rSCAN run on 3R-WS2 in R3m, sheet, 4 layers (remark: doubtful) finished: electron affinity = 4.01 eV
DFT-LDA run on MgZn2S3 in Cm, (010) surface, 5.7 Å film finished: electron affinity = 3.45 eV
GGA-PBEsol run on PbBrI in P3m1, No. 156, free-standing 2D crystal, 3 layers (remark: doubtful) finished: electron affinity = 3.67 eV
r2SCAN meta-GGA run on α-cristobalite SiO2 in P43212, (001) surface, 15.5 Å film finished: electron affinity = 3.75 eV; vs lab value: SiO2 (phase not stated): electron affinity 0.9 eV
rev-vdW-DF2 run on rhombohedral Bi2Se3 in R-3m, sheet, 1 layer finished: electron affinity = 5.24 eV
GGA-PBE run on thortveitite-type In2Ge2O7 in C2/m, No. 12, (110) surface plane, 16.0 Å film finished: electron affinity = 5.88 eV
GGA-PBEsol run on Cu2InAlO4 in C2/m, No. 12, (010) surface plane, 6.1 Å film finished: electron affinity = 4.32 eV
SCAN run on rock-salt NaCl in Fm-3m, (001) surface, 11.2 Å film finished: electron affinity = 1.16 eV; vs lab value: NaCl (rock salt, Fm-3m): electron affinity 0.5 eV (single crystal, from lowering of Na work function at Na colloids in NaCl, photoconductivity versus photoemission threshold)
GGA-PBE run on ordered Ga0.2Al0.8As in Imm2, No. 44, (100) surface plane, 4.0 Å film finished: electron affinity = 3.74 eV
rev-vdW-DF2 run on chalcopyrite CuGaSe2, (110) surface plane, 4.0 Å film finished: electron affinity = 3.88 eV; vs lab value: CuGaSe2 (I-42d): electron affinity 4 eV
r2SCAN+rVV10 run on GeO in P4/nmm, No. 129, free-standing 2D crystal, 1 layer finished: electron affinity = 3.24 eV
PBE0@PBE run on 3C-SiC, (110) surface plane, 4.7 Å film, hydrogen-capped finished: electron affinity = 1.83 eV